PBEsol run on Ga4PN3 (P-43m) finished: enthalpy of mixing ΔH_mix from the F-43m end members GaP and GaN = 206.5 meV per atom